Simulation summary

| compound | space group | functional | result |
|---|---|---|---|
| La2Pd6P3 | P-62m | r²SCAN | real part ε1 of the complex permittivity for 633 nm light 2.9; ε″(633 nm) 19 |
| low-temperature argyrodite Ag8SnSe6 | - | r2SCAN shifted to the HSE06 gap | refractive index along the a axis at 589 nm 3.31; refractive index for 589 nm light polarised parallel to the b-axis 3.19; refractive index along the c axis at 589 nm 3.21 |